{"formula": "HfLuB4", "sg": "Pmmm", "xc": "DFT-PBEsol", "bulk modulus K [GPa]": 225}
{"formula": "Mg2YZn3", "sg": "P4/mmm", "xc": "hybrid DFT (HSE06)", "bulk modulus K [GPa]": 53}